1. ZnInGaO4 (indium gallium zinc oxide) in R3m, rhombohedral, magnesium incorporated on the indium sublattice, modeled as ordered, charge state q = +1: r²SCAN off-centre shift of magnesium relative to the lattice site 0.23 angstrom
2. a-In–Ga–Zn–O with cation ratio In:Ga:Zn = 1:4:1, O atom (bonded to 3 Ga and 1 Zn; 3.21 Å from the defect) at an O vacancy holding two H (charge +2; as one H on metal and a hydroxyl; the missing O was bonded to 1 In and 2 Ga; nearest metals Ga at 1.6 Å, Ga at 2.0 Å, In at 2.6 Å, Ga at 3.2 Å and Ga at 3.3 Å): LAK on r²SCAN geometries (remark: such values missed their lab check; a learned potential made the glass) ¹⁷O C_Q 0.63 MHz
3. α-cristobalite SiO2(101) with 4.9 single silanols per nm², Al atom (in CH4AlO; bonded to O and C, and to 2 O of the surface) of the adsorbed product of the step O-AlMe2* + H2O → O-AlMe(OH)* + CH4 (earlier: AlMe3 monomer binds at O-H and loses Me as CH4), coverage 0.61 per nm²: PBEsol ΔSCF on r²SCAN+rVV10 geometries (remark: its lab check passed, but had no case like this; its calibration, in a metal, may not carry over; the product may have lower forms) aluminum 2p3/2 ionisation energy referred to the adsorbate-free surface's vacuum level after calibration against a single measured line 79.51 eV
4. the gas-phase dissociation AuF2⁻ → AuF + F⁻: ωB97M-V//ωB97X-D3(BJ) (remark: not checked against measurements; includes a large, rough spin-orbit shift) dissociation energy at 0 K 3.87 eV
5. SiClI2 adsorbed on the Si/Ti termination of Ti5Si3(0001): rev-vdW-DF2 (remark: the program warned about an electronic state; some starts fell apart, so it may be short-lived) closest Cl(ads)–Ti(surf) contact 2.60 angstrom, closest Si(ads)–Ti(surf) contact 2.59 angstrom, closest I(ads)–Ti(surf) contact 2.96 angstrom, Cl-Si bond length of the adsorbed species 2.18 angstrom, Si-I bond length of the adsorbed species 2.57 angstrom
6. gas-phase dissociative ionization e⁻ + Si(NH2)(NMe2)3 → Si(NMe2)3 + NH2⁺ + 2 e⁻: PBE0-D3(BJ)//ωB97X-D3(BJ) (remark: not checked against measurements) minimum energy thermochemically required for the reaction at 0 K 15.63 eV
7. Cl adatom overlayer on Pt(111), slab area 1.29 × 10⁻¹⁴ cm² per cell: optB88-vdW//rev-vdW-DF2 average formation energy per adsorbed species at 10.1 per square nanometre, relative to Cl2 in the gas phase -1.05 eV, average formation energy per adsorbed species at 10.9 per square nanometre, relative to Cl2 in the gas phase -0.96 eV, average formation energy per adsorbed species at 14.8 per square nanometre, relative to Cl2 in the gas phase -0.47 eV
8. reaction Ir(EtCp)(cod)* + O* → Ir(cyclo[C(CHCH3)CHCHCHCH])(cod)* + OH* on Ir(111) precovered with 5.0 O per nm², 1.61 nm² cell, cod: 1,5-cyclooctadiene: RPBE//rev-vdW-DF2 activation energy relative to the separately adsorbed reactants 1.34 eV
9. Pca2₁ ZrO2 with 6.25% Sr on cation sites, compensated by vacancies on 3.12% of O sites, cell and ions relaxed to zero stress, single Zr30Sr2O62 SQS cell: r²SCAN (remark: not checked against measurements) mean high-frequency relative permittivity 4.90
10. Ru (ruthenium) in P6_3/mmc, hexagonal, exchange of a solute V atom with a neighboring Ru vacancy, 2.64 Å hop along (0.33, 0.67, 0.5) in fractional coordinates: RPBE (remark: not checked against measurements) forward hop barrier 1.08 eV
11. the gas-phase abstraction Ni(tmeda)Cl2 + H → Ni(CH3N(CH3)CH2CHN(CH3)CH3)Cl2 + H2, tmeda: tetramethylethylenediamine: transition-state theory with Eckart tunneling on ωB97M-V//ωB97X-D3(BJ) (remark: not checked against measurements; spin-contaminated) log10 of the ratio of reaction rate to collision rate at 100 °C in the high-pressure limit -11.4, log10 of the ratio of reaction rate to collision rate at 200 °C in the high-pressure limit -9.3, log10 of the ratio of reaction rate to collision rate at 300 °C in the high-pressure limit -8.0, log10 of the ratio of reaction rate to collision rate at 400 °C in the high-pressure limit -7.0
12. Sn at the coincidence interface of Cu(111) with Ta-terminated WC-type TaN(0001), substituting on the most compressed Cu site, one solute atom per 0.66 nm², matched at 4:3 surface cells, rotated by 30°, TaN strained by -0.6% and -0.6%: r²SCAN (remark: not checked against measurements; an idealized interface, with no sites tried inside the TaN) ΔE_seg (bulk Cu substitutional reference, negative = exothermic segregation) -0.05 eV
13. amorphous In-Ga-Zn oxide (In:Ga:Zn = 1:3:6), Zn atom (bonded to 4 O; 3.90 Å from the defect) at an O vacancy (charge 0; the missing O was bonded to 1 Ga and 3 Zn; nearest metals Zn at 2.1 Å, Zn at 2.1 Å, Zn at 2.5 Å, Ga at 2.6 Å and Ga at 3.1 Å): HSE06 on r²SCAN geometries (remark: such values missed their lab check; a learned potential made the glass; the sign means little, as η is near 1) electric quadrupole interaction constant C_Q(⁶⁷Zn) -16.6 MHz
14. interstitial vanadium inside the layer in free-standing monolayer 2H-MoTe2: HSE (remark: such sites, shapes and spins missed their lab check) nearest-neighbor V–Mo distance in charge state -1 2.43 angstrom, Bader charge of V for the defect in charge state -1 0.92 e, nearest-neighbor V–Mo distance in charge state -2 2.57 angstrom, Bader charge of V for the defect in charge state -2 0.98 e
15. S substituting for Si at the Σ5 (310)[001] symmetric tilt grain boundary in fluorite CoSi2, substituting on the most compressed Si site, one solute atom per 0.89 nm²: r²SCAN (remark: not checked against measurements) bulk-to-segregation-site energy difference for the solute, substitutional in bulk CoSi2 as reference (negative = exothermic segregation) -0.09 eV
16. a-In–Ga–Zn–O with cation ratio In:Ga:Zn = 5:1:6, In atom (bonded to 6 O; 3.80 Å from the defect) at an O vacancy holding one H (charge -1; as H on metal; the missing O was bonded to 1 In, 1 Ga and 1 Zn; nearest metals In at 1.7 Å, In at 2.0 Å, In at 2.3 Å, Zn at 2.3 Å and Zn at 3.7 Å): LAK on r²SCAN geometries (remark: such values missed their lab check, which had only other elements; a learned potential made the glass; the structure isn't a minimum in HSE06; metals trap two of the electrons, and in HSE06 such forms are almost never as stable as charge +1; the sign means little, as η is near 1) ¹¹⁵In nuclear quadrupole coupling constant (C_Q) 116 MHz
17. one Cd atom on free-standing monolayer h-BN with a four-atom hole (one N and its three neighbours) whose 6 rim atoms each carry one H: r²SCAN+rVV10 (remark: not checked against measurements) barrier to cross the sheet from its landing position 2.17 eV
18. GaN(10-10) clean surface, reaction Zn(C2H5)2(g) → ZnC2H5* + C2H5* (dissociative adsorption; ZnC2H5 goes to the N atom and C2H5 to the Ga atom) at two top atoms that surface each other across a trough (bare Ga and bare N), slab model with a 1.32 nm² lateral cell: rev-vdW-DF2//r²SCAN+rVV10 (remark: not checked against measurements) product energy referenced to the separated reactants -1.89 eV
19. the reaction MoOBr3* → MoOBr2* + Br* on Mo(110): r²SCAN+rVV10//rev-vdW-DF2 (remark: this method puts whole depositions too far uphill) energy of reaction with all species adsorbed separately -0.11 eV
20. gaseous BeBr2⁻, doublet, anion of: beryllium dibromide: ωB97X-D3(BJ) harmonic frequency ω_1 (of 3 modes, lowest first) 118 cm⁻¹, harmonic frequency ω_2 (of 3 modes, lowest first) 433 cm⁻¹, harmonic frequency ω_3 (of 3 modes, lowest first) 604 cm⁻¹
21. Si (silicon), rhenium interstitial defect, charge -1, spin 1, about Td symmetry, nucleus: Si with 4 Si at 2.35 to 2.36 Å, 5.94 Å from the atom with the most spin, mean of 12 alike: PBEsol on HSE06 geometries (remark: sensitive to the k-mesh; the isotropic part lacks core polarization) isotropic ²⁹Si hyperfine parameter A_iso -7.17 MHz, ²⁹Si anisotropic HFCC A_aniso (A∥ = A_iso + 2A_aniso) -0.35 MHz
22. gas-phase reaction SiMe3(NHiPr) → SiHMe3 + HN=CMe2: r²SCAN-D4//PBE0-D3(BJ) (remark: not checked against measurements) Δ‡H at 298 K (one step) 296.8 kJ mol⁻¹
23. an adatom of H on free-standing monolayer SnS (puckered): rev-vdW-DF2 (remark: one charge is never the lowest in HSE06 (negative U); such values missed their lab check) (+/0) thermodynamic transition level above the valence band edge 1.01 eV, (+/0) thermodynamic transition level below the conduction band edge 0.50 eV, ε(+1/0) vs. vacuum -3.78 eV, (0/-) thermodynamic transition level above the valence band edge 0.84 eV, (0/-) thermodynamic transition level below the conduction band edge 0.66 eV, ε(0/-1) vs. vacuum -3.95 eV
24. the reaction AlCpI* → AlI* + (Cp)* on Al/Sc-terminated Al3Sc(111): r²SCAN+rVV10//rev-vdW-DF2 (remark: the same calculation in rev-vdW-DF2 missed its lab check) forward activation barrier from the adsorbed reactant 0.27 eV
25. amorphous Si3N4, surface groups: 4.3 NH2/nm² + 4.3 NH/nm², reaction N-H* + Hf(OiPr)4 → N-Hf(OiPr)3* + iPrOH (Hf(OiPr)4 = tetraisopropoxohafnium), 2.33 nm² of surface per supercell: rev-vdW-DF2//r²SCAN+rVV10 (remark: not checked against measurements; its edge-sharing tetrahedra may be unusually reactive; one patch of a glass that a learned potential made; the slab has a lower form) ΔE_rxn (separated reactants → adsorbed products) -0.95 eV, ΔEr for non-interacting reactants going to non-interacting products -0.42 eV, E_des of the gaseous product 0.52 eV
26. bare Cu(111) surface, MoO2Cl2 adsorbed on a full inhibitor layer of butanethiol (bound by BuSH → C4H9S* + ½ H2; 6.1 per nm²), 1.48 nm² of surface per supercell: r²SCAN+rVV10 (remark: not checked against measurements) molecular adsorption energy (negative if bound) -0.55 eV
27. gas-phase reaction InMe(NH2)2 → In(NH2)2 + Me: PBE0-D3(BJ) (remark: not checked against measurements) bond dissociation energy at 298 K (as an enthalpy) 257.4 kJ mol⁻¹, reaction entropy at 298 K and 1 bar 145 J/(mol K)
28. otherwise clean GaAs(001)-c(4×4)α, reaction H2(g) + CH3* → H* + CH4(g) (exchange with a surface group; the molecule's H atom bonds to the surface group's C atom, and the rest of the molecule stays on the surface) at a surface Ga atom, a neighbouring As bears H, the dimer is the middle one of its block, 1.28 nm² cell: HSE06-D3(BJ)//r²SCAN+rVV10 (remark: not checked against measurements) activation energy with respect to the adsorbed reactant 1.91 eV, transition-state energy relative to the separated reactants 1.84 eV, Eb,rev referenced to the adsorbed products 2.34 eV
29. substitutional F at the O site in a-InGaZnO with In:Ga:Zn = 1:3:2, +1 charge state, F as fluoride coordinated to two Ga atoms at 1.92 and 1.94 Å: r²SCAN (remark: a learned potential made the glass) ω_max of the defect (harmonic, host fixed) 408 cm⁻¹, net Bader charge of that fluorine atom -0.78 e
30. interstitial H near the interface of Si3N4 on the polar faces of GaN, 0.0 Å into the amorphous Si3N4 from interface 2, the N face, (000-1), of GaN against Si3N4, bonded to 1 N at charge +1, bonded to 1 N at charge -1, Fermi level at the VBM of GaN, against H2 molecules: HSE (remark: one site in one model; the H stays a proton, with its electrons on the stack's own atoms; not checked against measurements) formation energy of the defect with charge q = 0 0.71 eV, formation energy of the defect with charge q = -1 1.45 eV
31. the reaction MoOI2* → MoI2* + O* on Si-terminated Mo3Si(110): rev-vdW-DF2 (remark: the saddle has no imaginary mode on a rigid slab) r(Mo···O) of the scissile bond in the transition structure 2.15 angstrom, Bader charge on the adsorbate in the transition state (net) -1.39 e, E_ZPE(TS) − E_ZPE(IS) -0.02 eV
32. an O vacancy near the interface of Al2O3 on Al0.25Ga0.75N(0001), 4.8 Å into the amorphous Al2O3 from interface 1, the Ga face, (0001), of Al0.25Ga0.75N against Al2O3, at a site bonded to 3 Al: HSE (remark: one site in one model; this method missed its lab check) A_iso(27Al) of the atom with the highest spin population, q = +1 453.2 MHz